Simulation summary

* W₅Mo₂N₇ (space group P6̄m2), [0001] axis strained uniaxially by +1%: r2SCAN unit-cell parameter a 2.853 Å, lattice parameter c 20.42 Å, D_calc 13.95 g/cm3, mean nearest-neighbor separation 2.174 Å, minimum first-shell distance around N 2.141 Å, distance from nitrogen to the furthest atom in its first coordination sphere 2.265 Å
* NbSn₂O₆ (space group P3̄m1), in the NbTi₂O₆ lattice: PBE+U N(E) within ~0.2 eV of EF 0.404 states/eV per atom
* 3C-SiC (space group F4̄3m): GFN1-xTB (tight binding) ΔE (vs. R3m phase) -12.21 meV/atom
* half-Heusler TiPtGe (space group F4̄3m), +0.8% biaxial strain parallel to (001): GW (G0W0 from PBEsol) calculated energy band gap 1.20 eV
* LuGe₂ (space group Cmmm), +1% biaxial strain parallel to (100): r2SCAN cell volume per atom 20.3 Å3/atom
* TaPbSe₂ (space group P6̄m2), at p = 1 GPa: r2SCAN N(E) within ~0.2 eV of EF 0.402 states/eV per atom, average electron speed at the Fermi level 5.342 10⁵ m/s
* InAl₃O₆ (space group Cm): PBE D_calc 4.527 g/cm3, mean nearest-neighbor separation 1.854 Å, unit-cell parameter a 12.13 Å, cell parameter along the b axis 3.029 Å, lattice parameter c 6.037 Å, angle β between the conventional lattice vectors a and c 105.1 °
* TiAgAl₂ (space group Fm3̄m): AM05 calculated energy band gap 0.00 eV